We ran r2SCAN+rVV10 on KLiCeS<sub>3</sub> [P2<sub>1</sub>/m, monoclinic] and found that its Bader partial charge averaged over K sites is 0.84 e, its Bader partial charge averaged over Li sites is 0.87 e, its Bader partial charge averaged over Ce sites is 1.96 e and its Bader partial charge averaged over S sites is -1.22 e.
We ran r2SCAN meta-GGA on YRhGa<sub>4</sub> [Pmma, orthorhombic] and found that its electronic DOS at the Fermi energy is 0.32 per eV per atom.
We ran r2SCAN meta-GGA on Hf<sub>2</sub>TiAl [P4/mmm, tetragonal] and found that its Bader partial charge averaged over Hf sites is 0.22 e, its Bader partial charge averaged over Ti sites is 0.60 e and its Bader partial charge averaged over Al sites is -1.05 e.
When Ti<sub>2</sub>RuCu [P4/mmm, tetragonal] is calculated with r2SCAN meta-GGA, the Bader partial charge averaged over Ti sites is 1.36 e, the Bader partial charge averaged over Ru sites is -1.57 e and the Bader partial charge averaged over Cu sites is -1.16 e.
We ran r2SCAN+rVV10 on La<sub>3</sub>GeSb [Cmcm, orthorhombic] and found that its ρλ along the worst axis is 40.2 ×10⁻¹⁶ Ω m² and its current spin polarization is 17 %.
We ran r2SCAN meta-GGA on Y<sub>2</sub>AlGe<sub>6</sub> [C2/m, monoclinic] and found that its elastic stiffness C44 is 52.8 GPa, its elastic stiffness C55 is 47.8 GPa, its elastic stiffness C66 is 43.4 GPa, its elastic stiffness C15 is 2.2 GPa, its elastic stiffness C25 is -3.1 GPa and its elastic stiffness C35 is 3.0 GPa.
We ran r2SCAN+rVV10 on K<sub>2</sub>Li<sub>2</sub>PuSe<sub>4</sub> [C2/m, monoclinic] and found that its atomic volume is 25.6 Å3/atom.
When Lu<sub>3</sub>U<sub>2</sub>O<sub>10</sub> [C2/m, monoclinic] is calculated with r2SCAN+U, the electron occupation of the 5f subshell per uranium atom is 2.4, the uranium 5f band centre (filled states only, valence band top at zero) is -2.71 eV, the electron occupation of the 2p subshell per oxygen atom is 4.7 and the oxygen 2p band centre (filled states only, valence band top at zero) is -3.63 eV.
We ran r2SCAN meta-GGA on Hf<sub>2</sub>RuAl<sub>3</sub> [R-3m, rhombohedral] and found that its N(E<sub>F</sub>) including spin-orbit coupling is 0.74 per eV per atom and its E<sub>coh</sub> (SOC) is 5.46 eV per atom.
We ran r2SCAN meta-GGA on Pd<sub>5</sub>AgP [P4/mmm, tetragonal] and found that its mean interband ε″ (800–2500 nm) is 35.
When ZrRuGa [P-62m] is calculated with r2SCAN meta-GGA, the Drude plasma frequency is 3.44 eV, the square root of the mean-square Fermi velocity is 3.24 ×10⁵ m/s, the bulk resistivity × electron mean free path is 14.7 ×10⁻¹⁶ Ω m², the minimum unscreened plasma frequency is 3.23 eV, the ħω_p (max) is 3.83 eV and the electrical resistivity times electron mean free path (ρ·λ) for transport along the best axis is 12.1 ×10⁻¹⁶ Ω m².
When AgInZrS<sub>4</sub> [Imma, orthorhombic] is calculated with r2SCAN meta-GGA, the m*<sub>DOS</sub> (electrons) is 0.43 m_e, the electron effective density of states (Nc) at 300 K is 7.1e+18 cm^-3, the energy separation between the two lowest conduction bands is 0.32 eV, the effective hole mass is 0.92 m_e, the hole density-of-states effective mass is 1.4 m_e and the 300 K effective density of valence-band states N<sub>V</sub> is 4.2e+19 cm^-3.